{"compound": "ordered In0.5Ga1.5NAs", "space_group": "P3m1, no. 156", "system": "(11-20)-oriented surface, 9.1 Å film", "method": "GGA-PBEsol", "remark": "doubtful: the cells may differ in a second way, such as a distortion that only some of them made, so their differences needn't come from the stated change", "surface energy [J/m^2]": -0.1}
{"compound": "CsAgCdTe2", "space_group": "I-4m2, no. 119", "method": "r²SCAN", "a-axis length [Å]": 4.637, "c [Å]": 16.00}
{"compound": "AgSn2As3", "space_group": "Cc", "system": "(010) surface, 6.4 Å film", "method": "GGA-PBEsol", "average nearest-neighbor distance ⟨dNN⟩ [Å]": 2.558, "z_max − z_min of the slab's atomic positions [Å]": 4.721, "shortest interatomic distance d_min [Å]": 2.534}
{"compound": "ordered In0.5Al0.5P", "space_group": "I-42d, no. 122", "system": "(110)-oriented surface, 6.0 Å film", "method": "WC", "calculated energy gap [eV]": 0.7, "measured": "In0.5Al0.5P (alloy, F-43m): smallest direct gap 2.61 eV (film, 6e+17 carriers per cm³, p-type cladding layer in laser structure, photoreflectance)"}
{"compound": "BaAsF", "space_group": "Cmcm, no. 63", "system": "(110)-oriented surface, 8.5 Å film", "method": "GGA-PBEsol", "remark": "doubtful", "DOS within ~0.2 eV of EF [states/eV per atom]": 0.331}
{"compound": "Nb4BSi", "space_group": "P4/mcc, no. 124", "method": "GGA-PBEsol", "elastic stiffness constant C33 [GPa]": 349.7, "elastic stiffness constant C44 [GPa]": 151.4, "Poisson's ratio from the Hill-averaged bulk and shear moduli": 0.247, "longitudinal sound speed in the polycrystalline material [km s⁻¹]": 7.149, "aggregate shear-wave velocity VS [km s⁻¹]": 4.145, "elastic Debye temperature θD [K]": 559.2}
{"compound": "Zr3Pt2NiGe3", "space_group": "Imm2", "method": "GGA-PBEsol", "mh* (harmonic average over directions) [m0]": 0.519, "Voigt–Reuss–Hill shear modulus [GPa]": 69.97, "VRH Young's modulus [GPa]": 182.5, "highest Gamma-point phonon wavenumber of the calculated cell [1/cm]": 254.6, "Poisson's ratio from the Hill-averaged bulk and shear moduli": 0.304, "longitudinal sound speed in the polycrystalline material [km s⁻¹]": 5.123}
{"compound": "Ca3Mg8La", "space_group": "R3m, no. 160", "system": "neutral point defect Mg_{La}, 48-atom cell, from the pure elements", "method": "HSE06", "remark": "doubtful: it includes the strain energy of another functional's geometry", "defect formation enthalpy ΔHf [eV]": 0.7}
{"compound": "MgSc2Mn", "space_group": "P4/mmm, no. 123", "system": "(110)-oriented surface, 4.5 Å film", "method": "HSE06", "remark": "doubtful: it includes the strain energy of another functional's geometry", "surface energy [J/m^2]": 1.0}
{"compound": "Hf4Zr4C4N", "space_group": "C2/m, no. 12", "method": "GGA-PBEsol", "formation enthalpy [eV/atom]": -1.0}
{"compound": "Mn2V2Cr3Ru", "space_group": "Pmmm, no. 47", "method": "r²SCAN", "remark": "doubtful", "DOS within ~0.4 eV of EF [states/eV per atom]": 0.422, "spin polarization around the Fermi energy [%]": 67.14, "Voigt–Reuss–Hill shear modulus [GPa]": 83.28, "VRH Young's modulus [GPa]": 209.8, "highest Gamma-point phonon wavenumber of the calculated cell [1/cm]": 295.0, "largest atomic spin magnetic moment [μ_B]": 3.515}
{"compound": "Pd7SnP2Te2", "space_group": "I4/mmm, no. 139", "system": "point defect Sb_{Te}, 1 in 4", "method": "AM05", "remark": "doubtful: the average over energy may be far from the value at the Fermi level itself, and can even change the other way", "DOS within ~0.4 eV of EF [states/eV per atom]": 0.397}
{"compound": "MgLa2P2", "space_group": "P4/mbm, no. 127", "method": "SevenNet-l3i5 (machine-learned potential)", "formation enthalpy [eV/atom]": -1.1}
{"compound": "hexagonal VB2", "system": "point defect Te_{B}, 3.12% Te", "method": "LDA", "DOS within ~0.4 eV of EF [states/eV per atom]": 0.495}
{"compound": "In3GaAl2N6", "space_group": "R3", "system": "neutral Al-on-In antisite, 24-atom cell", "method": "LDA", "calculated largest spacing between adjacent energy levels near the Fermi level [eV]": 0.984, "calculated ε(lowest unoccupied) − ε(highest occupied) [eV]": 0.984}
{"compound": "SrRhAs", "space_group": "P63/mmc, no. 194", "system": "point defect Ba_{Sr}, 1 in 8", "method": "GGA-PBEsol", "DOS within ~0.4 eV of EF [states/eV per atom]": 0.769}
{"compound": "InCrO3", "space_group": "R-3, no. 148", "system": "(10-11)-oriented surface, 8.6 Å film", "method": "mBEEF", "largest atomic spin magnetic moment [μ_B]": 2.852}
{"compound": "scheelite-type CaMoO4", "space_group": "I41/a, no. 88", "system": "point defect Zr_{Ca}, 1 in 4", "method": "r²SCAN", "remark": "doubtful: the result may have an error that comes from the set-up or the analysis", "largest atomic spin magnetic moment [μ_B]": 0.464}
{"compound": "MnPd2Ga", "system": "(100)-oriented slab, about 8 Å thick ({110} on the underlying tetragonal axes), with Cd for the outermost Ga", "method": "HSE06", "net spin moment [Bohr magnetons per atom]": 1.2}
{"compound": "La5Ir2Sb", "space_group": "Fmmm", "method": "HSE06", "DOS within ~0.4 eV of EF [states/eV per atom]": 0.722}
{"compound": "NbMo3Se6Te2", "space_group": "P3m1, no. 156", "system": "neutral point defect Vac_{Te} (site 2 of 2), 36-atom cell, from the pure elements", "method": "PET-OMAD-S (machine-learned potential)", "remark": "doubtful: it includes the strain energy of another functional's geometry", "defect formation enthalpy ΔHf [eV]": 2.4}
{"compound": "ScAg2CoF7", "space_group": "Imma", "system": "Cl substituting for F (next to 1 Sc), 1 in 28", "method": "r2SCANh", "remark": "not the ground state; doubtful", "calculated ε(lowest unoccupied) − ε(highest occupied) [eV]": 2.412}
{"compound": "TaNb4Cu4Si4", "space_group": "I4/m, no. 87", "system": "neutral point defect Vac_{Nb}, 26-atom cell, from the pure elements", "method": "r²SCAN", "defect formation enthalpy ΔHf [eV]": 3.7}
{"compound": "Hf3Pb", "space_group": "Pm-3m", "method": "GGA-PBEsol", "B0 [GPa]": 113}